We ran rev-vdW-DF2 on the CH3C adsorbate on Ru(10-15) and found that its shortest C–Ru bond length between adsorbate and surface is 2.14 Å, its d(C–C) in the adsorbate is 1.52 Å and its largest C-H bond length inside the adsorbate is 1.11 Å.